DFT results

At the r2SCAN+rVV10 level, one Ne atom in amorphous-phase Nb2O5 (at the transition state in the bottleneck of one simulation cell, within a ring of 5 Nb and 5 O, centered 2.02 Å from the nearest atom of the unperturbed glass, shortest contact Ne···O 2.32 Å) (remark: a learned potential made the glass; the top is approximate, as no saddle converged) shows a highest harmonic vibrational wavenumber of the guest in the rigid glass of 320 cm-1 and a 2nd largest harmonic wavenumber of the guest species with the host immobilized of 300 cm-1. At the rev-vdW-DF2 level, Al(CH3)3I on Mo(110) (remark: this method missed its lab check; an adsorbate has partly split; a pose with a barely broken bond is lower; some starts fell apart, so it may be short-lived) shows a formation energy taking Al(s), CH4(g), HI(g) and H2(g) as the reference states of -1.26 eV. According to PW6B95-D3(BJ)//ωB97X-D3(BJ), the gas-phase reaction MoOCl4 + Si(OOH)(OSiH3)3 → Mo(OOSi(OSiH3)3)(OH)Cl4 (second reactant: a molecular model of a hydroperoxide; surface modeled: silica) (remark: not checked against measurements) has a Δ_rH(298 K) of 14.2 kJ/mol. According to r2SCAN+rVV10, monoclinic (P21/c) ZrO2 with Y on 6.25% of the cation sites and compensating vacancies on 1.56% of the O sites (stress-free, one quasi-random Zr30Y2O63 cell) has a crystallographic density of 5.730 g/cm3 and an effective infrared-active mode frequency of 346 cm-1. According to rev-vdW-DF2, H2 adsorbed on Al/Ni-terminated NiAl(110) precovered with 7.5 Al(CH3) per nm² (0.94 nm² cell) (remark: this method missed its lab check on clean surfaces) has an adsorption energy (negative values indicate binding) of -0.06 eV and a change in adsorption energy relative to the clean surface (positive = weaker binding) of -0.02 eV. At the r2SCAN with HSE06 band edges level, Ga on Zr's site in HfZrO4 in P-1 (an ordered alloy) (remark: this method missed its lab check) shows a maximum stable charge state of 1 e. According to ωB97M-V/SMD//B3LYP-D4 with 12 explicit outer waters and a learned potential's vibrations, the aqueous conversion of [Sb(C3H2O4)(OH)(H2O)2] (square pyramidal, singlet, ligand bound by 2 carboxyl O) to [Sb(C3H3O4)(OH)2(H2O)] (seesaw, singlet, ligand bound by 1 carboxyl O, protonated at carboxyl O) (balanced by liquid water; ligand, in any protonation state: malonate) (remark: not checked against measurements; unsure by about 10 kJ/mol) has a standard Gibbs energy change at 25 °C of 7.0 kJ/mol. At the ωB97M-V//ωB97X-D3(BJ) level, the gas-phase dissociative electron attachment e⁻ + HfH2F2 → HfHF2⁻ + H (remark: not checked against measurements) shows a 0 K thermochemical threshold energy of 2.60 eV. According to r2SCAN ΔSCF on HSE06 geometries, an In atom (bonded to 3 O at 2.06 to 2.19 Å and 1 N at 2.16 Å; bonded to the added N; 1.0 Å into the amorphous Al2O3 from the interface) at an O vacancy with added N (charge -1; 2.6 Å into the amorphous Al2O3 from the interface) in a stack of all-amorphous Al2O3-on-InGaZnO4 stack (remark: atoms' shifts narrowly missed their lab check; one small model of the interface; includes a wider rearrangement of the stack; the band offset between the layers probably has the wrong sign) has an In 3d core-level shift with respect to the mean binding energy in the interior of a-InGaZnO4 without the defect of 0.33 eV. At the PBE0-D3(BJ) level, gaseous AlMe3(OH2) shows a dipole moment of 3.90 D, an ε_HOMO of -6.91 eV, a computed E_LUMO − E_HOMO of 5.93 eV, a ZPVE of 344.1 kJ/mol, a molar entropy under standard conditions of pressure, 298 K of 412 J/(mol K) and a wavenumber of the strongest IR-active mode in the harmonic approximation of 435 cm-1. At the HSE06 on r2SCAN geometries level, a Ga atom (neighbours O at 1.81, 1.83, 1.84 and 1.89 Å; nearest metal Zn at 3.09 Å; 2.44 Å from the defect) at interstitial H (charge +1; as a hydroxyl; nearest metals Zn at 2.2 Å, Ga at 2.4 Å, In at 2.7 Å, Ga at 2.8 Å and In at 2.9 Å) in InGaZnO4 with an amorphous structure (remark: such values missed their lab check; a learned potential made the glass) shows a nuclear quadrupole coupling constant C_Q of ⁷¹Ga of 19.0 MHz and an EFG asymmetry parameter η of 0.60. According to DD-PBE0, H at an interstitial site in amorphous In-Zn oxide (In:Zn = 1:3 at. ratio) (153-atom supercell, sample 7) (remark: a learned potential made the glass; the activation energy is too high, to judge by measurements) has an E_m (long-range, from the deepest site), q = +1 of 1.41 eV.